formula, space group, case, method, remark, result
the gas-phase ion-pair formation e⁻ + Ru(allyl) → Ru⁺ + allyl⁻ + e⁻, -, -, r²SCAN-D4//ωB97X-D3(BJ), not checked against measurements; an atom's spin-orbit lowering may be too small, 0 K thermochemical limit for the reaction 9.83 eV
H3PO4 attack on a Si(NH2)3-NHBH2 cluster representing SiBN with Si–N bond rupture in aqueous medium, -, "3 further explicit waters, etchant at 1 mol/L, associative path", r²SCAN-D4/SMD//B3LYP-D4, "this method missed its lab check; probably overstates the barrier, as another protonated group would leave first; ωB97M-V's Si-N barriers are far below those from measured etch rates", Gibbs energy of activation at 25 °C taken as the largest increase from the reactants or any preceding minimum 95.2 kJ/mol; log10 of the pseudo-first-order Eyring rate constant per bond in s⁻¹ at 25 °C and 1 mol/L etchant -3.9
hydroxylated cubic bixbyite In2O3(111) at a bridging OH coverage of 3.4 per nm², -, "band of the O-H stretch of OH bonded to three In (one mode per cell) at the reacting site before the step O-H* + MoO2Cl2 → O-MoO2Cl* + HCl, 1.8 nm² cell", r²SCAN+rVV10, -, mean internuclear distance r of the bonds taking part in the stretch 0.964 Å; axial component of the bond's Cartesian interatomic force constant 49.5 eV/Å²
bare Cu2O(111), -, "ordered monolayer of the sulfonic acid C12H26O3S (R-SO3H → RSO3* + H*, R = dodecyl, H* on a surface anion), 3.23 molecules per nm², 1 per cell", rev-vdW-DF2, a non-stoichiometric surface may be more stable; includes a rearrangement of the surface, number of gauche defects in the tails 0 per cell; mean number of adsorbate–substrate bonds 1 per molecule; d(O_mol–Cu_surf) 1.86 Å
cubic Ir (iridium), "Fm-3m, No. 225", "in uniaxial strain normal to (111), lateral lattice held", r2SCAN meta-GGA, -, strain energy at 1.2% tensile strain 4.7 meV atom⁻¹; strain energy at 3% tensile strain 27.3 meV atom⁻¹; strain energy at 6% tensile strain 99.4 meV atom⁻¹
"stack of MoSe2, MoSe2 and WSe2 (bottom to top) in AbA BcB CbC stacking", -, "sites lettered from the bottom, anions in capitals, strained to a common lattice", rev-vdW-DF2 with spin-orbit coupling, not checked against measurements, VBM at K relative to the vacuum level above -5.091 eV; layer 1 contribution to the VBM (layers counted from the bottom) 0.00 %; layer 2 contribution to the VBM (layers counted from the bottom) 2 %; layer 3 contribution to the VBM (layers counted from the bottom) 98 %; CBM at 0.56 of Γ→K vs. vacuum (top surface) -4.201 eV; wavefunction weight on layer 1 from the bottom at the conduction band edge E_c 44 %
exchange reaction HfI4(g) + Al(CH3)2Cl(g) → HfClI3(g) + Al(CH3)2I(g), -, -, ωB97X-D3(BJ), -, reaction entropy change ΔS at 298 K and a pressure of 1 bar 17.3 J/(mol K); zero-point energy correction to the reaction enthalpy 0.2 kJ/mol
non-crystalline Si3N4 with 4.3 surface NH2 and 4.3 surface NH per square nanometer, -, "reaction [C4H10O3Si]H* + Hf(NMe2)4 → [C4H10O3Si]Hf(NMe2)3* + HNMe2 (Hf(NMe2)4 = tetrakis(dimethylamido)hafnium) at a full inhibitor layer of butyltrihydroxysilane (bound by Si(nBu)(OH)3 + NH2* → SiC4H11O3* + NH3; 3.4 per nm²), 1.16 nm² cell, gas at 10 Pa", transition-state theory on optB88-vdW//r²SCAN+rVV10, not checked against measurements; its edge-sharing tetrahedra may be unusually reactive; one patch of a glass that a learned potential made; the slab has a lower form; with estimated vibrations, "Arrhenius activation energy E_a with the adsorbed state as initial state, T = 250 °C 0.61 eV; log10(k/s⁻¹) from the adsorbed state at 250 °C 2.5; log k_b (base 10, backward reaction, s⁻¹) at 250 °C 4.2; log10 of the fraction of impinging molecules that react at 250 °C -7.3"
tetragonal TaP (tantalum phosphide), "I41md, No. 109", "self-supporting film (orientation (001), thickness 1.14 nm), 8 atomic layers, unlike faces with the top one Ta-terminated", PBEsol + non-self-consistent spin-orbit coupling on rescaled r²SCAN geometries, functionals differ widely on its moments, "g(E_F), electronic density of states per atom at the Fermi level 0.679 states/(eV atom)"
gas-phase dissociative attachment (e + W(PF3) → PF3 + W⁻), -, -, ωB97M-V//ωB97X-D3(BJ), "not checked against measurements; includes a large, rough spin-orbit shift; a ground state's spin is unsure", 0 K thermochemical limit for the reaction -0.27 eV
bare monoclinic HfO2(-111), -, "surface O atom (bonded to 2 Hf, and to Si of the adsorbate; 0.1 Å above the adsorbate-free surface's top heavy atom) beside reacted trisilylamine (split into SiH3 (on O) and H6NSi2 (on Hf)), coverage 0.76 per nm²", r²SCAN+rVV10, other products may be lower, d(O–Hf) 2.18 Å; length of the O-Si bond to the adsorbed species 1.64 Å
"dissociative electron ionisation of an isolated Ir(CO)3(NO) molecule into Ir(CO)2(NO)⁺, neutral CO and 2 outgoing electrons", -, -, B2GP-PLYP-D3(BJ)//ωB97X-D3(BJ), not checked against measurements, 0 K thermochemical limit for the reaction 10.64 eV
In + Hg system (two neutral atoms in free space), -, "lowest electronic state found, head-on collision, by centre-of-mass energy", scalar-relativistic LDA, not checked against measurements, r_min at 1000 eV 0.762 Å; r_min at 3000 eV 0.561 Å
"molybdenum thermal ALD on Mo(110), precursor MoOCl4, second reactant O2, third reactant H2", -, "doses: 10 Pa for 2 s then 100 Pa for 10 s then 100 Pa for 10 s, with 5 s purges", a mean-field microkinetic model on RPBE//rev-vdW-DF2 (worse than guessing on published processes), "this model missed its lab check; saturation is unsure, as dense layers rebuild the surface; no growth of Mo, with solid Mo4O11 favoured; that may be false, as this functional puts deposition too far uphill", net Mo loading per cycle at T = 100 °C 0.00 atoms/nm²; net Mo loading per cycle at T = 200 °C 0.00 atoms/nm²; net Mo loading per cycle at T = 300 °C 0.00 atoms/nm²
sulfur atom replacing tungsten in a free-standing 2H-WS2 monolayer, -, -, r²SCAN+rVV10, not checked against measurements, formation energy when neutral (from α-S and bcc W) 6.32 eV; E^f(q = 0) at the W-rich limit 7.59 eV; E^f(q = 0) at the S-rich limit 3.77 eV
gas-phase ion-pair formation e⁻ + Ga(tBu) → Ga⁺ + tBu⁻ + e⁻, -, -, B2GP-PLYP-D3(BJ)//ωB97X-D3(BJ), not checked against measurements, 0 K thermochemical limit for the reaction 8.29 eV
regular Ga-O bond near the interface of amorphous Al2O3 on β-Ga2O3(-201), -, "1.8 Å into the β-Ga2O3 from interface 1, total charge 0, reaction: Ga-O + H2 → Ga-H + H-O", HSE06 hybrid DFT, one path at one site in one model; the products have a lower arrangement; not checked against measurements, E_FS relative to neutral site + H2(g) 3.11 eV
near-interfacial H_i defect in an a-HfO2/a-In3GaZn2O8 stack, -, "3.0 Å into the amorphous In3GaZn2O8 from interface 1, bonded to 1 O at charge +1, bonded to 2 O at charge -1", HISS, one site in one model; shallow levels aren't counted, stable charge q between the valence and conduction band edges of a-In3GaZn2O8 1 e
amorphous MoO3 with 4.1 OH/nm² (model of the native oxide on Mo), -, "HfCl4 adsorbed on a full inhibitor layer of (dimethylamino)trimethylsilane (bound by SiMe3(NMe2) + H* → SiC3H9* + C2H7N; 2.7 per nm²), 1.46 nm² cell", optB88-vdW//r²SCAN+rVV10, not checked against measurements; one patch of a glass that a learned potential made, E_ads of the molecule (negative = bound) -1.04 eV
"hydroxylated α-cristobalite SiO2(101) (4.9 OH/nm², single silanols)", -, "etch step (*O)3HfF + HCl(g) → (*O)2HfClF···*OH (HCl adding across the Hf-O back bond; Hf in place of the reacting Si atom), 1.63 nm² cell", HSE06-D3(BJ)//r²SCAN+rVV10, "r2SCAN+rVV10 missed its lab check on barriers; a lower adsorbed state, with the proton already passed, may exist", E_a (from the adsorbed state) 0.27 eV
"Ru(0001), with a quarter layer of O in hcp hollows (2×2), after adsorbing 4.0 Cl per nm²", -, "removal of one surface atom as RuO2Cl2(g), 1.01 nm² cell", RPBE//r²SCAN+rVV10, "not checked against measurements; a rebuilt layer, which a real surface needn't reach; an upper bound", "minimum removal energy over the sites sampled, any ligands coming from the surface 5.87 eV"
substitutional N at the O site in a-InGaZnO with In:Ga:Zn = 2:1:3, -, "at an O site originally bonded to Ga at 1.87 Å, Zn at 1.97 Å, Zn at 2.02 Å, Zn at 2.20 Å, Fermi level at the conduction band minimum, against ½N2 and ½O2", HSE06 hybrid DFT, "a learned potential made the glass; not checked against measurements, and a related check on crystals missed; one site in one model", defect formation energy E^f[X^q] for q = +1 5.57 eV; defect formation energy E^f[X^q] for q = -1 4.05 eV
Nb + La system (two neutral atoms in free space), -, "lowest electronic state found, classical scattering by the repulsive part of the potential, by centre-of-mass energy", scalar-relativistic LDA, not checked against measurements, diffusion cross-section Q⁽¹⁾ at E = 100 eV 5.26 Å²; diffusion cross-section Q⁽¹⁾ at E = 300 eV 3.45 Å²; diffusion cross-section Q⁽¹⁾ at E = 1000 eV 1.92 Å²; diffusion cross-section Q⁽¹⁾ at E = 3000 eV 1.04 Å²
the gas-phase silylation AlH(CH3)2 + SiH2Cl2 → Al(SiHCl2)(CH3)2 + H2, -, -, ωB97X-D3(BJ), -, length of the reacting Al–H bond in the first reactant 1.59 Å; Mayer bond order of the reacting Al-H bond in the first reactant 0.94; Al partial charge in the first reactant (Hirshfeld scheme) 0.55 e; H–Si interatomic distance for the bond undergoing reaction in the second reactant 1.47 Å; Mayer bond order (MBO) of the reactive H–Si bond in the second reactant 0.94